Relaxed structures from a DFT study of these cases:
- a 2-atom Ta cluster on bare ZrN(100)
- a single Ta adatom on bare ZrN(100)
- a 3-atom Ta cluster on bare ZrN(100)
- a 4-atom Ta cluster on bare ZrN(100)
- a 5-atom Ta cluster on bare ZrN(100)
- a 6-atom Ta cluster on bare ZrN(100)

They can include metastable forms and reference structures, such as a clean host or a free molecule. Learned potentials proposed many of the starting structures, and made any amorphous part.

A slab (N52Ta6Zr52, net moment 3.6 μB), relaxed in r2SCAN+rVV10 with the first 52 atoms held:
110
Lattice="11.6696 0 0 0 11.6696 0 0 0 25.4" pbc="T T F"
N 0 0 2
Zr 2.244 0.449 2
N 4.488 0.898 2
Zr 6.732 1.346 2
N 8.977 1.795 2
Zr 11.221 2.244 2
N 1.795 2.693 2
Zr 4.04 3.142 2
N 6.284 3.591 2
Zr 8.528 4.04 2
N 10.772 4.488 2
Zr 1.346 4.937 2
N 3.591 5.386 2
Zr 5.835 5.835 2
N 8.079 6.284 2
Zr 10.323 6.732 2
N 0.898 7.181 2
Zr 3.142 7.63 2
N 5.386 8.079 2
Zr 7.63 8.528 2
N 9.874 8.977 2
Zr 0.449 9.425 2
N 2.693 9.874 2
Zr 4.937 10.323 2
N 7.181 10.772 2
Zr 9.425 11.221 2
Zr 0 0 4.289
N 2.244 0.449 4.289
Zr 4.488 0.898 4.289
N 6.732 1.346 4.289
Zr 8.977 1.795 4.289
N 11.221 2.244 4.289
Zr 1.795 2.693 4.289
N 4.04 3.142 4.289
Zr 6.284 3.591 4.289
N 8.528 4.04 4.289
Zr 10.772 4.488 4.289
N 1.346 4.937 4.289
Zr 3.591 5.386 4.289
N 5.835 5.835 4.289
Zr 8.079 6.284 4.289
N 10.323 6.732 4.289
Zr 0.898 7.181 4.289
N 3.142 7.63 4.289
Zr 5.386 8.079 4.289
N 7.63 8.528 4.289
Zr 9.874 8.977 4.289
N 0.449 9.425 4.289
Zr 2.693 9.874 4.289
N 4.937 10.323 4.289
Zr 7.181 10.772 4.289
N 9.425 11.221 4.289
N 4.484 0.896 6.497
N 7.185 10.773 6.497
Zr 2.212 0.44 6.634
Zr 6.754 1.369 6.583
N 8.994 1.811 6.621
Zr 11.233 2.236 6.563
N 1.801 2.689 6.645
N 6.286 3.607 6.642
Zr 8.521 4.052 6.572
N 10.773 4.497 6.621
Zr 1.359 4.916 6.567
Zr 5.835 5.835 6.585
Zr 10.311 6.754 6.567
N 0.897 7.172 6.621
Zr 3.148 7.617 6.572
N 5.383 8.063 6.642
N 9.868 8.98 6.646
Zr 0.437 9.433 6.562
N 2.676 9.858 6.621
Zr 4.915 10.301 6.582
Zr 9.458 11.23 6.634
N 0 0 6.661
Zr 4.047 3.136 6.654
N 3.593 5.376 6.652
N 8.076 6.293 6.651
Zr 7.622 8.533 6.653
Zr 4.509 0.872 8.729
Zr 7.162 10.797 8.728
N 2.248 0.419 8.825
N 6.764 1.367 8.765
N 11.219 2.291 8.832
Zr 10.778 4.537 8.777
Zr 0.891 7.133 8.777
N 0.451 9.379 8.832
N 4.906 10.302 8.764
N 9.422 11.251 8.824
Zr 9.025 1.892 8.893
Zr 1.753 2.733 8.932
N 4.069 3.106 8.928
Zr 6.328 3.658 8.922
N 8.549 4.084 8.904
N 1.33 4.933 8.91
Zr 3.57 5.393 8.859
N 5.835 5.835 8.914
Zr 8.1 6.276 8.856
N 10.339 6.737 8.911
N 3.12 7.585 8.904
Zr 5.342 8.011 8.922
N 7.6 8.563 8.93
Zr 9.916 8.937 8.932
Zr 2.644 9.777 8.892
Zr 0 0 8.978
Ta 2.531 0.439 10.845
Ta 6.697 1.004 10.817
Ta 4.973 10.663 10.815
Ta 9.14 11.234 10.845
Ta 4.195 2.445 10.928
Ta 7.472 9.234 10.932

A slab (N52Ta6Zr52, net moment 1.4 μB), relaxed in r2SCAN+rVV10 with the first 52 atoms held:
110
Lattice="11.6696 0 0 0 11.6696 0 0 0 25.4" pbc="T T F"
N 0 0 2
Zr 2.244 0.449 2
N 4.488 0.898 2
Zr 6.732 1.346 2
N 8.977 1.795 2
Zr 11.221 2.244 2
N 1.795 2.693 2
Zr 4.04 3.142 2
N 6.284 3.591 2
Zr 8.528 4.04 2
N 10.772 4.488 2
Zr 1.346 4.937 2
N 3.591 5.386 2
Zr 5.835 5.835 2
N 8.079 6.284 2
Zr 10.323 6.732 2
N 0.898 7.181 2
Zr 3.142 7.63 2
N 5.386 8.079 2
Zr 7.63 8.528 2
N 9.874 8.977 2
Zr 0.449 9.425 2
N 2.693 9.874 2
Zr 4.937 10.323 2
N 7.181 10.772 2
Zr 9.425 11.221 2
Zr 0 0 4.289
N 2.244 0.449 4.289
Zr 4.488 0.898 4.289
N 6.732 1.346 4.289
Zr 8.977 1.795 4.289
N 11.221 2.244 4.289
Zr 1.795 2.693 4.289
N 4.04 3.142 4.289
Zr 6.284 3.591 4.289
N 8.528 4.04 4.289
Zr 10.772 4.488 4.289
N 1.346 4.937 4.289
Zr 3.591 5.386 4.289
N 5.835 5.835 4.289
Zr 8.079 6.284 4.289
N 10.323 6.732 4.289
Zr 0.898 7.181 4.289
N 3.142 7.63 4.289
Zr 5.386 8.079 4.289
N 7.63 8.528 4.289
Zr 9.874 8.977 4.289
N 0.449 9.425 4.289
Zr 2.693 9.874 4.289
N 4.937 10.323 4.289
Zr 7.181 10.772 4.289
N 9.425 11.221 4.289
N 8.974 1.796 6.528
Zr 2.232 0.451 6.579
N 4.48 0.898 6.648
Zr 6.725 1.347 6.635
Zr 11.234 2.233 6.619
Zr 4.044 3.134 6.577
N 6.288 3.583 6.632
Zr 8.53 4.045 6.636
N 10.771 4.486 6.613
Zr 1.333 4.922 6.56
N 3.585 5.383 6.605
Zr 5.845 5.814 6.567
N 8.077 6.284 6.64
Zr 10.319 6.731 6.574
N 0.898 7.192 6.615
Zr 3.142 7.631 6.558
N 5.389 8.07 6.606
Zr 7.638 8.529 6.572
N 9.875 8.973 6.647
Zr 0.434 9.454 6.561
N 2.693 9.877 6.62
Zr 4.951 10.335 6.563
N 7.188 10.768 6.614
Zr 9.439 11.213 6.619
N 1.802 2.692 6.65
N 0.012 11.667 6.666
Zr 9.01 1.77 8.776
N 11.263 2.231 8.811
Zr 3.565 5.414 8.77
Zr 0.924 7.204 8.772
Zr 5.358 8.049 8.77
N 0.48 9.405 8.843
Zr 2.717 9.848 8.78
N 9.454 11.188 8.81
N 2.282 0.431 8.861
Zr 4.464 0.872 8.857
N 6.721 1.343 8.88
Zr 1.831 2.713 8.888
N 4.014 3.163 8.905
Zr 6.194 3.649 8.892
N 8.526 4.05 8.88
Zr 10.832 4.604 8.866
N 1.368 4.979 8.858
N 5.809 5.849 8.894
Zr 8.061 6.316 8.852
N 10.34 6.771 8.899
N 3.136 7.629 8.918
N 7.598 8.487 8.868
Zr 9.895 8.943 8.886
N 4.905 10.291 8.886
Zr 7.097 10.67 8.868
Zr 0.065 11.63 9.045
Ta 7.179 1.404 10.92
Ta 11.002 2.403 10.894
Ta 8.642 3.605 10.919
Ta 9.199 11.354 10.896
Ta 11.311 0.242 12.202
Ta 9.206 1.638 12.861

A slab (N52Ta6Zr52, net moment 2.2 μB), relaxed in RPBE with the first 52 atoms held:
110
Lattice="11.6696 0 0 0 11.6696 0 0 0 25.4" pbc="T T F"
N 0 0 2
Zr 2.244 0.449 2
N 4.488 0.898 2
Zr 6.732 1.346 2
N 8.977 1.795 2
Zr 11.221 2.244 2
N 1.795 2.693 2
Zr 4.04 3.142 2
N 6.284 3.591 2
Zr 8.528 4.04 2
N 10.772 4.488 2
Zr 1.346 4.937 2
N 3.591 5.386 2
Zr 5.835 5.835 2
N 8.079 6.284 2
Zr 10.323 6.732 2
N 0.898 7.181 2
Zr 3.142 7.63 2
N 5.386 8.079 2
Zr 7.63 8.528 2
N 9.874 8.977 2
Zr 0.449 9.425 2
N 2.693 9.874 2
Zr 4.937 10.323 2
N 7.181 10.772 2
Zr 9.425 11.221 2
Zr 0 0 4.289
N 2.244 0.449 4.289
Zr 4.488 0.898 4.289
N 6.732 1.346 4.289
Zr 8.977 1.795 4.289
N 11.221 2.244 4.289
Zr 1.795 2.693 4.289
N 4.04 3.142 4.289
Zr 6.284 3.591 4.289
N 8.528 4.04 4.289
Zr 10.772 4.488 4.289
N 1.346 4.937 4.289
Zr 3.591 5.386 4.289
N 5.835 5.835 4.289
Zr 8.079 6.284 4.289
N 10.323 6.732 4.289
Zr 0.898 7.181 4.289
N 3.142 7.63 4.289
Zr 5.386 8.079 4.289
N 7.63 8.528 4.289
Zr 9.874 8.977 4.289
N 0.449 9.425 4.289
Zr 2.693 9.874 4.289
N 4.937 10.323 4.289
Zr 7.181 10.772 4.289
N 9.425 11.221 4.289
N 4.484 0.899 6.533
N 7.186 10.77 6.533
Zr 6.753 1.364 6.621
N 8.992 1.81 6.647
Zr 11.232 2.243 6.596
Zr 8.522 4.052 6.612
N 10.774 4.497 6.636
Zr 1.357 4.92 6.607
Zr 5.835 5.835 6.632
Zr 10.312 6.75 6.607
N 0.896 7.173 6.636
Zr 3.148 7.618 6.612
Zr 0.437 9.427 6.596
N 2.678 9.86 6.647
Zr 4.916 10.306 6.621
N 0 0 6.684
Zr 2.214 0.441 6.668
N 1.804 2.691 6.684
Zr 4.051 3.136 6.693
N 6.287 3.601 6.674
N 3.594 5.377 6.669
N 8.076 6.293 6.669
N 5.383 8.068 6.675
Zr 7.619 8.534 6.693
N 9.866 8.979 6.684
Zr 9.456 11.229 6.668
Zr 4.502 0.879 8.786
N 6.768 1.361 8.841
Zr 10.779 4.536 8.824
Zr 0.891 7.134 8.824
N 4.902 10.309 8.841
Zr 7.168 10.79 8.786
N 2.246 0.421 8.892
Zr 9.034 1.898 8.932
N 11.224 2.294 8.909
Zr 3.574 5.399 8.889
Zr 8.096 6.271 8.889
N 0.445 9.376 8.909
Zr 2.636 9.771 8.932
N 9.424 11.249 8.891
Zr 0 0 8.989
Zr 1.752 2.736 8.983
Zr 6.327 3.657 8.97
N 8.552 4.084 8.985
N 1.337 4.933 9.002
N 5.835 5.835 9.026
N 10.332 6.737 9.002
N 3.117 7.586 8.986
Zr 5.343 8.013 8.97
Zr 9.917 8.934 8.984
N 4.071 3.119 9.05
N 7.599 8.55 9.05
Ta 2.477 0.426 10.936
Ta 6.726 0.991 10.915
Ta 4.944 10.677 10.915
Ta 9.192 11.245 10.936
Ta 4.222 2.337 11.086
Ta 7.447 9.335 11.088

A slab (N52Ta6Zr52), relaxed in PBEsol with the first 52 atoms held:
110
Lattice="11.6696 0 0 0 11.6696 0 0 0 25.4" pbc="T T F"
N 0 0 2
Zr 2.244 0.449 2
N 4.488 0.898 2
Zr 6.732 1.346 2
N 8.977 1.795 2
Zr 11.221 2.244 2
N 1.795 2.693 2
Zr 4.04 3.142 2
N 6.284 3.591 2
Zr 8.528 4.04 2
N 10.772 4.488 2
Zr 1.346 4.937 2
N 3.591 5.386 2
Zr 5.835 5.835 2
N 8.079 6.284 2
Zr 10.323 6.732 2
N 0.898 7.181 2
Zr 3.142 7.63 2
N 5.386 8.079 2
Zr 7.63 8.528 2
N 9.874 8.977 2
Zr 0.449 9.425 2
N 2.693 9.874 2
Zr 4.937 10.323 2
N 7.181 10.772 2
Zr 9.425 11.221 2
Zr 0 0 4.289
N 2.244 0.449 4.289
Zr 4.488 0.898 4.289
N 6.732 1.346 4.289
Zr 8.977 1.795 4.289
N 11.221 2.244 4.289
Zr 1.795 2.693 4.289
N 4.04 3.142 4.289
Zr 6.284 3.591 4.289
N 8.528 4.04 4.289
Zr 10.772 4.488 4.289
N 1.346 4.937 4.289
Zr 3.591 5.386 4.289
N 5.835 5.835 4.289
Zr 8.079 6.284 4.289
N 10.323 6.732 4.289
Zr 0.898 7.181 4.289
N 3.142 7.63 4.289
Zr 5.386 8.079 4.289
N 7.63 8.528 4.289
Zr 9.874 8.977 4.289
N 0.449 9.425 4.289
Zr 2.693 9.874 4.289
N 4.937 10.323 4.289
Zr 7.181 10.772 4.289
N 9.425 11.221 4.289
N 4.482 0.899 6.468
Zr 11.234 2.242 6.541
Zr 1.359 4.917 6.549
Zr 10.311 6.752 6.549
Zr 0.436 9.428 6.541
N 7.188 10.77 6.468
N 0 0 6.621
Zr 2.213 0.441 6.6
Zr 6.753 1.366 6.556
N 8.993 1.813 6.588
N 1.804 2.692 6.62
Zr 4.052 3.135 6.63
N 6.29 3.604 6.609
Zr 8.523 4.051 6.552
N 10.774 4.5 6.584
N 3.592 5.378 6.609
Zr 5.835 5.835 6.572
N 8.078 6.291 6.609
N 0.895 7.169 6.583
Zr 3.147 7.619 6.552
N 5.38 8.065 6.609
Zr 7.618 8.535 6.63
N 9.866 8.977 6.62
N 2.677 9.857 6.588
Zr 4.916 10.303 6.556
Zr 9.456 11.229 6.6
Zr 4.511 0.87 8.666
N 6.769 1.362 8.743
Zr 10.779 4.531 8.728
Zr 0.89 7.139 8.728
N 4.901 10.308 8.743
Zr 7.159 10.8 8.666
N 2.252 0.42 8.795
Zr 9.033 1.898 8.817
N 11.223 2.297 8.816
Zr 6.33 3.663 8.844
Zr 3.576 5.4 8.783
Zr 8.093 6.27 8.783
Zr 5.339 8.007 8.844
N 0.446 9.373 8.815
Zr 2.636 9.771 8.817
N 9.417 11.25 8.795
Zr 0 0 8.854
Zr 1.753 2.731 8.863
N 4.078 3.105 8.944
N 8.554 4.087 8.868
N 1.337 4.933 8.879
N 5.835 5.835 8.91
N 10.332 6.737 8.879
N 3.116 7.583 8.868
N 7.591 8.565 8.944
Zr 9.916 8.939 8.863
Ta 2.518 0.436 10.786
Ta 6.72 0.975 10.763
Ta 4.949 10.694 10.763
Ta 9.151 11.233 10.786
Ta 4.243 2.331 10.908
Ta 7.426 9.34 10.908

A slab (N52Ta6Zr52, net moment 1.8 μB), relaxed in RPBE with the first 52 atoms held:
110
Lattice="11.6696 0 0 0 11.6696 0 0 0 25.4" pbc="T T F"
N 0 0 2
Zr 2.244 0.449 2
N 4.488 0.898 2
Zr 6.732 1.346 2
N 8.977 1.795 2
Zr 11.221 2.244 2
N 1.795 2.693 2
Zr 4.04 3.142 2
N 6.284 3.591 2
Zr 8.528 4.04 2
N 10.772 4.488 2
Zr 1.346 4.937 2
N 3.591 5.386 2
Zr 5.835 5.835 2
N 8.079 6.284 2
Zr 10.323 6.732 2
N 0.898 7.181 2
Zr 3.142 7.63 2
N 5.386 8.079 2
Zr 7.63 8.528 2
N 9.874 8.977 2
Zr 0.449 9.425 2
N 2.693 9.874 2
Zr 4.937 10.323 2
N 7.181 10.772 2
Zr 9.425 11.221 2
Zr 0 0 4.289
N 2.244 0.449 4.289
Zr 4.488 0.898 4.289
N 6.732 1.346 4.289
Zr 8.977 1.795 4.289
N 11.221 2.244 4.289
Zr 1.795 2.693 4.289
N 4.04 3.142 4.289
Zr 6.284 3.591 4.289
N 8.528 4.04 4.289
Zr 10.772 4.488 4.289
N 1.346 4.937 4.289
Zr 3.591 5.386 4.289
N 5.835 5.835 4.289
Zr 8.079 6.284 4.289
N 10.323 6.732 4.289
Zr 0.898 7.181 4.289
N 3.142 7.63 4.289
Zr 5.386 8.079 4.289
N 7.63 8.528 4.289
Zr 9.874 8.977 4.289
N 0.449 9.425 4.289
Zr 2.693 9.874 4.289
N 4.937 10.323 4.289
Zr 7.181 10.772 4.289
N 9.425 11.221 4.289
Zr 2.23 0.449 6.618
N 8.976 1.795 6.573
Zr 4.044 3.136 6.616
N 10.773 4.486 6.642
Zr 1.335 4.923 6.6
N 3.587 5.383 6.629
Zr 5.843 5.817 6.605
Zr 10.32 6.73 6.613
N 0.898 7.191 6.636
Zr 3.142 7.631 6.594
N 5.389 8.071 6.628
Zr 7.637 8.531 6.612
Zr 0.437 9.451 6.599
N 2.694 9.876 6.64
Zr 4.95 10.332 6.601
N 7.187 10.77 6.644
N 4.482 0.898 6.666
Zr 6.73 1.347 6.682
Zr 11.232 2.233 6.665
N 1.8 2.691 6.673
N 6.289 3.584 6.661
Zr 8.531 4.042 6.683
N 8.077 6.283 6.659
N 9.876 8.976 6.67
Zr 9.437 11.215 6.664
N 0.009 11.667 6.701
Zr 3.566 5.411 8.822
Zr 0.924 7.201 8.82
Zr 5.36 8.051 8.82
Zr 2.716 9.848 8.828
N 2.28 0.428 8.945
Zr 4.46 0.87 8.886
Zr 9.011 1.77 8.851
N 11.263 2.237 8.892
Zr 1.841 2.71 8.93
Zr 6.194 3.651 8.941
Zr 10.832 4.601 8.918
N 1.369 4.977 8.945
Zr 8.062 6.323 8.886
Zr 9.899 8.936 8.927
N 0.481 9.403 8.928
Zr 7.098 10.672 8.92
N 9.449 11.185 8.893
N 6.721 1.347 8.975
N 4.019 3.162 8.994
N 8.524 4.051 8.975
N 5.81 5.851 8.98
N 10.341 6.767 8.984
N 3.138 7.627 8.994
N 7.599 8.492 8.954
N 4.904 10.292 8.97
Zr 0.068 11.627 9.106
Ta 7.182 1.401 11.04
Ta 11.021 2.412 11.002
Ta 8.648 3.606 11.039
Ta 9.197 11.334 11.004
Ta 11.324 0.232 12.319
Ta 9.219 1.631 13.009

A slab (N52Ta6Zr52, net moment 1 μB), relaxed in PBEsol with the first 52 atoms held:
110
Lattice="11.6696 0 0 0 11.6696 0 0 0 25.4" pbc="T T F"
N 0 0 2
Zr 2.244 0.449 2
N 4.488 0.898 2
Zr 6.732 1.346 2
N 8.977 1.795 2
Zr 11.221 2.244 2
N 1.795 2.693 2
Zr 4.04 3.142 2
N 6.284 3.591 2
Zr 8.528 4.04 2
N 10.772 4.488 2
Zr 1.346 4.937 2
N 3.591 5.386 2
Zr 5.835 5.835 2
N 8.079 6.284 2
Zr 10.323 6.732 2
N 0.898 7.181 2
Zr 3.142 7.63 2
N 5.386 8.079 2
Zr 7.63 8.528 2
N 9.874 8.977 2
Zr 0.449 9.425 2
N 2.693 9.874 2
Zr 4.937 10.323 2
N 7.181 10.772 2
Zr 9.425 11.221 2
Zr 0 0 4.289
N 2.244 0.449 4.289
Zr 4.488 0.898 4.289
N 6.732 1.346 4.289
Zr 8.977 1.795 4.289
N 11.221 2.244 4.289
Zr 1.795 2.693 4.289
N 4.04 3.142 4.289
Zr 6.284 3.591 4.289
N 8.528 4.04 4.289
Zr 10.772 4.488 4.289
N 1.346 4.937 4.289
Zr 3.591 5.386 4.289
N 5.835 5.835 4.289
Zr 8.079 6.284 4.289
N 10.323 6.732 4.289
Zr 0.898 7.181 4.289
N 3.142 7.63 4.289
Zr 5.386 8.079 4.289
N 7.63 8.528 4.289
Zr 9.874 8.977 4.289
N 0.449 9.425 4.289
Zr 2.693 9.874 4.289
N 4.937 10.323 4.289
Zr 7.181 10.772 4.289
N 9.425 11.221 4.289
N 8.975 1.796 6.504
Zr 1.338 4.923 6.546
Zr 5.844 5.817 6.546
Zr 3.144 7.63 6.535
Zr 0.439 9.45 6.543
Zr 4.949 10.331 6.543
Zr 2.23 0.447 6.556
N 4.48 0.897 6.604
Zr 6.729 1.346 6.607
Zr 11.234 2.234 6.593
N 1.803 2.69 6.609
Zr 4.046 3.137 6.555
N 6.289 3.584 6.599
Zr 8.53 4.044 6.609
N 10.775 4.488 6.582
N 3.587 5.385 6.575
N 8.078 6.286 6.599
Zr 10.322 6.729 6.551
N 0.901 7.19 6.58
N 5.388 8.071 6.575
Zr 7.637 8.532 6.555
N 9.877 8.973 6.607
N 2.695 9.873 6.584
N 7.185 10.768 6.584
Zr 9.44 11.213 6.593
N 0.01 11.666 6.639
Zr 9.009 1.771 8.72
Zr 3.565 5.405 8.725
Zr 0.922 7.199 8.724
Zr 5.367 8.053 8.723
Zr 2.715 9.853 8.731
N 2.285 0.428 8.839
Zr 4.458 0.868 8.775
N 11.258 2.237 8.784
Zr 1.849 2.702 8.808
Zr 6.195 3.649 8.82
Zr 10.835 4.601 8.802
N 1.374 4.977 8.843
Zr 8.066 6.329 8.775
Zr 9.906 8.933 8.805
N 0.484 9.399 8.825
Zr 7.099 10.673 8.803
N 9.447 11.192 8.785
N 6.723 1.346 8.867
N 4.023 3.161 8.878
N 8.526 4.05 8.866
N 5.813 5.85 8.864
N 10.342 6.767 8.866
N 3.141 7.625 8.866
N 7.6 8.488 8.851
N 4.905 10.29 8.855
Zr 0.069 11.626 8.952
Ta 11.013 2.432 10.833
Ta 9.173 11.333 10.836
Ta 7.205 1.406 10.883
Ta 8.654 3.586 10.881
Ta 11.273 0.264 12.093
Ta 9.214 1.635 12.789
